DFT results

ordered WSe1.75S0.25 in Cm; PET-OMat-S+D3(BJ) (machine-learned potential); atomic volume 19.7 Å³ per atom
Mg2STe in P3m1, +2% biaxial strain in the (0001) plane; DFT-PBEsol; atomic volume 27.9 Å³ per atom